First-principles data

With r2SCAN+rVV10, we obtain for P6/mmm LaZn5(11-21) on Pnma SrCaSi(100) (remark: this method failed a lab check: work of separation) a work of separation W_sep of 1.28 J/m².
With r2SCAN with HSE06 band edges, we obtain for the yttrium monosilicide/aluminum arsenide (001) metal-semiconductor junction (remark: this method failed a lab check: a barrier's change between two contacts on one III–V crystal; this method failed a lab check: a barrier's change between two nitrides or other such compounds on Si or Ge) an n-type barrier height of -0.09 eV and a p-type barrier height of 2.08 eV.
With r2SCAN+rVV10, we obtain for aluminum phosphide (110)/ruthenium monosilicide (110) a work of separation W_sep of 2.10 J/m², a d_min (film–substrate) of 2.16 Å and an interface dipole barrier of -0.53 eV.
With r2SCAN+rVV10, we obtain for the niobium(110)/β-YF3-type yttrium fluoride (111) interface an equilibrium interface separation deq of 2.06 Å.
Calculations on barium disilicate (100) grown on barium oxide (100) with r2SCAN+rVV10 with HSE06 band edges yield a valence band step from BaO to BaSi2O5 of -2.22 eV and a conduction band step from BaO to BaSi2O5 of 1.24 eV.
Calculations on a-Lu0.6Ta0.4O1.16N0.5 on a gallium nitride substrate with r2SCAN (remark: a learned potential made the glass) yield a gate dielectric density of 9.192 g/cm^3 and an ε∞ of the gate dielectric of 4.696.
With r2SCAN+rVV10 with HSE06 band edges, we obtain for SrZn2As2(0001) grown on lanthanum phosphide (100) a valence band step from LaP to SrZn2As2 of 0.25 eV and a conduction band step from LaP to SrZn2As2 of 1.27 eV.
With r2SCAN, we obtain for ScSi(010)/Si(001) junction with Pt replacing Sc at the interface (1.69×10¹⁴ cm⁻²) (remark: another sort of site lies lower; an idealized interface; this method failed its lab check) a total energy with the impurity replacing Si in the interior of Si minus that with it at the main interface site of 1.34 eV, a relative energy (Si site in the 2nd Si atomic layer vs. main interface site) of -0.31 eV, an E(Sc site, 1st atomic layer of ScSi) − E(main interface site) of 0.00 eV, an E_rel (Sc site, ScSi atomic layer 2, main interface site = 0) of 0.96 eV, a dopant energy on the Sc sublattice deep inside ScSi, relative to the primary interface site of 0.81 eV and a dopant energy on the Si sublattice deep inside ScSi, relative to the primary interface site of 0.46 eV.
With r2SCAN+rVV10, we obtain for antimony(0001)/tetragonal germanium dioxide (100) (remark: this method failed a lab check: work of separation) a work of separation W_sep of 0.31 J/m².
With r2SCAN with HSE06 band edges, we obtain for Ca5Si3 on Si(111) (remark: this method failed its lab check) an n-type barrier height of 0.64 eV and a p-type barrier height of 0.48 eV.
With r2SCAN+rVV10, we obtain for platinum(100)/hafnium triselenide (001) (remark: this method failed a lab check: work of separation) a work of separation W_sep of 1.65 J/m².
Calculations on Ca3SnO(100) grown on silica(001) [I-42d] with r2SCAN+rVV10 with HSE06 band edges yield a valence band step from SiO2 to Ca3SnO of 7.19 eV and a conduction band step from SiO2 to Ca3SnO of -0.40 eV.
Calculations on the vanadium digermanide/AlGaAs2(001) metal-semiconductor junction with r2SCAN with HSE06 band edges (remark: this method failed its lab check) yield an n-type barrier height of 0.95 eV and a p-type barrier height of 0.79 eV.
With r2SCAN+rVV10 with HSE06 band edges, we obtain for aluminum tetraoxycarbide (110) grown on hexagonal boron nitride (0001) a valence band step from BN to Al4CO4 of -0.13 eV and a conduction band step from BN to Al4CO4 of -0.44 eV.
With r2SCAN with HSE06 band edges, we obtain for ZrGe2 on diamond(110) (remark: this method failed its lab check) an n-type barrier height of 4.48 eV and a p-type barrier height of 0.82 eV.
With HSE06 with spin–orbit coupling, we obtain for the Hg0.1875Mg0.8125Se0.5625Te0.4375–Hg0.625Mg0.375Se0.5Te0.5 heterointerface on Zn0.75Mg0.25Te(110) a conduction band step from Hg0.1875Mg0.8125Se0.5625Te0.4375 to Hg0.625Mg0.375Se0.5Te0.5 of -0.735 eV, a valence band step from Hg0.625Mg0.375Se0.5Te0.5 to Hg0.1875Mg0.8125Se0.5625Te0.4375 of -0.601 eV, a calculated band gap Eg of Hg0.1875Mg0.8125Se0.5625Te0.4375 of 2.060 eV and a calculated band gap Eg of Hg0.625Mg0.375Se0.5Te0.5 of 0.723 eV.
Calculations on magnesium stannide (110) grown on lanthanum niobate (110) with r2SCAN+rVV10 with HSE06 band edges yield a valence band step from LaNbO4 to Mg2Sn of 4.17 eV and a conduction band step from LaNbO4 to Mg2Sn of -1.05 eV.
Calculations on the Mg2Y/β-Ga2O3(010) metal-semiconductor junction with r2SCAN with HSE06 band edges (remark: this method failed its lab check) yield an n-type barrier height of 0.30 eV and a p-type barrier height of 3.89 eV.
With r2SCAN, we obtain for the IrNb/a-HfO2 interface (remark: a learned potential made the glass; this method failed a lab check: effective work function on HfO₂) a WF_eff of 3.983 eV.
With HSE06 with spin–orbit coupling, we obtain for the GaAs0.8125P0.1875–gallium arsenide heterointerface on GaAs(001) a conduction band step from GaAs0.8125P0.1875 to GaAs of -0.099 eV, a valence band step from GaAs to GaAs0.8125P0.1875 of -0.056 eV, a calculated band gap Eg of GaAs0.8125P0.1875 of 1.459 eV and a calculated band gap Eg of GaAs of 1.304 eV.
Calculations on zinc-blende boron nitride (100) grown on magnesium germanium arsenide (001) with r2SCAN+rVV10 with HSE06 band edges yield a valence band step from MgGeAs2 to BN of -1.80 eV and a conduction band step from MgGeAs2 to BN of 2.48 eV.
With r2SCAN with HSE06 band edges, we obtain for the YGa2/silicon(001) metal-semiconductor junction (remark: this method failed its lab check) an n-type barrier height of 0.18 eV and a p-type barrier height of 0.94 eV.
With r2SCAN+rVV10 with HSE06 band edges, we obtain for Fd-3m Si(110) on P-4m2 Ga2AsP(100) [zincblende (110)] (remark: not checked against measurements) a valence band step from Ga2AsP to Si of -0.07 eV and a conduction band step from Ga2AsP to Si of -0.71 eV.
With r2SCAN+rVV10, we obtain for neodymium oxysulfide (0001)/strontium peroxide (001) a work of separation W_sep of 0.87 J/m², a d_min (film–substrate) of 2.53 Å and an interface dipole barrier of 0.39 eV.